Computed values

With r²SCAN+rVV10, we obtain for an S atom (bonded to 2 C, and to W of the surface) of intact adsorbed thiophene on W(110) (clean surface) (surface coverage 0.88 nm⁻²) (remark: at best metastable, as a reacted form is lower) a d(S–C) of 1.81 Å, a d(S–W_surf) of 2.47 Å and a perpendicular height above the outermost heavy atom of the adsorbate-free substrate of 2.3 Å.

With r²SCAN+rVV10, we obtain for an S atom (in C2H5S; bonded to C, and to 2 Si of the surface) of reacted EtSH (split into C2H5S (on Si) and H (on Si)) on clean NiSi(010) surface (indexed in Pnma with b as the shortest axis) (surface coverage 0.89 nm⁻²) (remark: the thin slab distorts; the surface is metastable, as it has a lower form; other products may be lower) a d(S–C) of 1.83 Å, a distance from S to the nearest surface Si atom of 2.30 Å, a longest adsorbate–surface S–Si bond of 2.32 Å and a perpendicular height above the outermost heavy atom of the adsorbate-free substrate of 1.6 Å.

With r²SCAN+rVV10, we obtain for an S atom (in C2H5S; bonded to C, and to La of the surface; accepting 4 H bonds from O) of reacted EtSH (split into C2H5S (on La) and H (on O)) on La2O3(0001) (hexagonal, hydroxylated, 10.0 OH/nm²) (surface coverage 0.83 nm⁻²) (remark: one of several forms of this termination; the surface is metastable, as it has a lower form; other products may be lower) a d(S–C) of 1.83 Å, a d(S–La_surf) of 3.19 Å, a shortest H···acceptor distance among hydrogen bonds accepted from O of 2.09 Å and a perpendicular height above the outermost heavy atom of the adsorbate-free substrate of 1.5 Å.

Calculations on an S atom (in CH3S; bonded to C, and to Zr of the surface; accepting an H bond from O) of reacted MeSH (split into CH3S (on Zr) and H (on O)) on hydroxylated m-ZrO2(-111) at a bridging OH coverage of 4.5 nm⁻² (surface coverage 0.75 nm⁻²) with r²SCAN+rVV10 (remark: other products may be lower) yield a d(S–C) of 1.82 Å, a d(S–Zr_surf) of 2.63 Å, a H-bond distance as acceptor, measured to the H on the donor O of 1.94 Å and a perpendicular height above the outermost heavy atom of the adsorbate-free substrate of 1.4 Å.

With r²SCAN+rVV10, we obtain for an S atom (in C4H4S; bonded to C, and to 2 Co of the surface) of reacted thiophene (rearranged) on Co(0001) (clean surface) (surface coverage 1.19 nm⁻²) (remark: other products may be lower) a d(S–C) of 1.77 Å, a distance from S to the nearest surface Co atom of 2.18 Å, a longest adsorbate–surface S–Co bond of 2.25 Å and a perpendicular height above the outermost heavy atom of the adsorbate-free substrate of 1.9 Å.

Calculations on an S atom (in C6H13S; bonded to C, and to 4 Mo of the surface) of reacted HexSH (split into C6H13S (on Mo) and H (on Mo)) on bare Mo(110) (coverage 0.89 per nm²) with r²SCAN+rVV10 (remark: other products may be lower) yield a d(S–C) of 1.86 Å, a distance from S to the nearest surface Mo atom of 2.39 Å, a longest adsorbate–surface S–Mo bond of 2.93 Å and a perpendicular height above the outermost heavy atom of the adsorbate-free substrate of 1.7 Å.

With r²SCAN+rVV10, we obtain for an S atom (in C2H5S; bonded to C, and to 3 Ru of the surface) of the adsorbed product of the step EtSH → SEt* + H* (EtSH dissociates at a bond to H) on Ru(0001) (clean surface) (surface coverage 0.99 nm⁻²) (remark: the product may have lower forms) a d(S–C) of 1.84 Å, a distance from S to the nearest surface Ru atom of 2.27 Å, a longest adsorbate–surface S–Ru bond of 2.29 Å and a perpendicular height above the outermost heavy atom of the adsorbate-free substrate of 1.7 Å.

Calculations on an S atom (in C2H5S; bonded to C, and to 2 Zn of the surface) of the adsorbed product of the step OH* + EtSH → SEt* + H2O on hydroxylated wz-ZnO(0001) (5.6 μ-OH nm⁻²) (surface coverage 0.92 nm⁻²) with r²SCAN+rVV10 (remark: the slab has an unscreened polarization field; the product may have lower forms) yield a d(S–C) of 1.83 Å, a distance from S to the nearest surface Zn atom of 2.40 Å, a longest adsorbate–surface S–Zn bond of 2.44 Å and a perpendicular height above the outermost heavy atom of the adsorbate-free substrate of 0.6 Å.

Calculations on an S atom (bonded to C and S; one of 2 alike) of gaseous dimethyl disulfide (Me2S2) (gas phase, single molecule) with r²SCAN+rVV10 yield a d(S–C) of 1.81 Å and a bond length d(S-S) of 2.03 Å.

Calculations on an S atom (in C2H5S; bonded to C, and to Si of the surface; accepting an H bond from O) of reacted EtSH (split into C2H5S (on Si) and H (on O)) on dried a-SiO2 slab with a free OH coverage of 1.4 nm⁻² and strained Si exposed at the surface (surface coverage 0.69 nm⁻²) with r²SCAN+rVV10 (remark: one small patch, and a learned potential made the glass; the surface is metastable, as it has a lower form; other products may be lower) yield a d(S–C) of 1.86 Å, a d(S–Si_surf) of 2.14 Å, a H-bond distance as acceptor, measured to the H on the donor O of 2.11 Å and a perpendicular height above the outermost heavy atom of the adsorbate-free substrate of 0.5 Å.